r2SCAN+rVV10 on rev-vdW-DF2 geometries run on silanol-terminated alpha-quartz SiO2(0001) (9.7 OH nm⁻², all geminal), ordered monolayer of the aminosilane C15H35NOSi (O-H* + R-SiMe2(NMe2) → O-SiMe2R* + HNMe2, R = 11-hydroxyundecyl), 1.95 × 10¹⁴ molecules/cm², 2 per cell (remark: this kind of calculation missed its lab check; such changes were mostly too negative) finished: ΔΦ (vacuum level shift, no band bending) = -0.68 eV
RPBE-D3//r2SCAN+rVV10 run on atomic H adsorbed on Si(111), with one OH on each top Si atom, adsorbate surface density 0.87 × 10¹⁸ m⁻² (remark: not checked against measurements; an idealized termination; a bond of the surface opens) finished: adsorption energy (negative if bound) = -1.09 eV, E(adsorbate/surface) − E(surface) − ½E(H2) = 1.20 eV